{"compound": "dissociation of gaseous BCl₃(OH₂) into BCl₃ and H₂O", "method": "PBE0-D3(BJ)//ωB97X-D3(BJ)", "remark": "not checked against measurements", "energy required to break the bond at T = 0 K [eV]": 0.22}
{"compound": "dissociation of gaseous CuCl(OH₂) into CuCl and H₂O", "method": "CCSD(T)//ωB97X-D3(BJ)", "remark": "not checked against measurements", "energy required to break the bond at T = 0 K [eV]": 1.29}
{"compound": "the gas-phase dissociation AlMe2(Me-amd) → AlMe2 + Me-amd", "system": "Me-amd: N,N'-dimethylacetamidinato", "method": "PBE0-D3(BJ)//ωB97X-D3(BJ)", "remark": "not checked against measurements", "energy required to break the bond at T = 0 K [eV]": 4.95}
{"compound": "the gas-phase dissociation MoCl(CO)2 → MoCl(CO) + CO", "method": "CCSD(T)//ωB97X-D3(BJ)", "remark": "not checked against measurements; a ground state's spin is unsure", "energy required to break the bond at T = 0 K [eV]": 1.22}
{"compound": "gas-phase dissociation Zr(OMe)4(NH3) → Zr(OMe)3(NH3) + OCH3", "method": "B2GP-PLYP-D3(BJ)//ωB97X-D3(BJ)", "remark": "not checked against measurements", "energy required to break the bond at T = 0 K [eV]": 4.92}
{"compound": "the gas-phase dissociation IrMeCl3 → IrCl3 + CH3", "method": "r2SCAN-D4//ωB97X-D3(BJ)", "remark": "not checked against measurements", "energy required to break the bond at T = 0 K [eV]": 2.19}
{"compound": "the gas-phase dissociation La(iPrCp)2 → La(iPrCp) + iPrCp", "method": "B2GP-PLYP-D3(BJ)//ωB97X-D3(BJ)", "remark": "not checked against measurements; a ground state's spin is unsure", "energy required to break the bond at T = 0 K [eV]": 4.46}
{"compound": "gas-phase dissociation c-C4H6F2 → C4H6F (SMILES F[C]1CCC1) + F", "system": "parent molecule: 1,1-difluorocyclobutane", "method": "r2SCAN-D4//ωB97X-D3(BJ)", "remark": "not checked against measurements", "energy required to break the bond at T = 0 K [eV]": 5.07}
{"compound": "the gas-phase dissociation NbS → Nb + S", "method": "CCSD(T)//ωB97X-D3(BJ)", "remark": "not checked against measurements; some of this molecule's thresholds have a large triples correction", "energy required to break the bond at T = 0 K [eV]": 5.48}
{"compound": "dissociation of gaseous CoH into Co and H atoms", "method": "PBE0-D3(BJ)//ωB97X-D3(BJ)", "remark": "not checked against measurements; the double hybrid and the other functionals disagree", "energy required to break the bond at T = 0 K [eV]": 2.50}
{"compound": "removal of one chlorine atom from an isolated BCl₂I molecule to leave BClI", "method": "B2GP-PLYP-D3(BJ)//ωB97X-D3(BJ)", "remark": "not checked against measurements", "energy required to break the bond at T = 0 K [eV]": 4.94}
{"compound": "gas-phase dissociation ZrCl2(OEt) → ZrCl(OEt) + Cl", "method": "r2SCAN-D4//ωB97X-D3(BJ)", "remark": "not checked against measurements; a ground state's spin is unsure", "energy required to break the bond at T = 0 K [eV]": 5.40}